First-principles data

NaLiC<sub>12</sub> (P6/mmm) was studied in DFT-r2SCAN, where its formation energy equals -0.01 eV per atom.